Calculated properties

monoclinic YbGeF7 (P2_1) | r²SCAN | absolute difference between majority- and minority-spin VBM energies 0.94 eV | absolute difference between majority- and minority-spin CBM energies 4.61 eV
KNaPuCl6 (P-31c) | r2SCAN+U | absolute difference between majority- and minority-spin VBM energies 0.41 eV | absolute difference between majority- and minority-spin CBM energies 1.06 eV
triclinic C7H17EuO11 (P-1) | r2SCAN+rVV10 | absolute difference between majority- and minority-spin VBM energies 0.15 eV | absolute difference between majority- and minority-spin CBM energies 3.86 eV
triclinic Cs2CoNbS4 (P-1) | r2SCAN+rVV10 | absolute difference between majority- and minority-spin VBM energies 0.76 eV | absolute difference between majority- and minority-spin CBM energies 0.45 eV
BiCmCl6 (C2) | r2SCAN+rVV10 | absolute difference between majority- and minority-spin VBM energies 0.16 eV | absolute difference between majority- and minority-spin CBM energies 0.57 eV
monoclinic K2NaNpO4 (P2/m) | r2SCAN+U | absolute difference between majority- and minority-spin VBM energies 1.25 eV | absolute difference between majority- and minority-spin CBM energies 0.48 eV
monoclinic MgMoF5 (P2_1/c) | r2SCAN+U | absolute difference between majority- and minority-spin VBM energies 2.90 eV | absolute difference between majority- and minority-spin CBM energies 0.47 eV
orthorhombic Cs2KU2O7 (Cmcm) | r2SCAN+U | absolute difference between majority- and minority-spin VBM energies 0.84 eV | absolute difference between majority- and minority-spin CBM energies 0.04 eV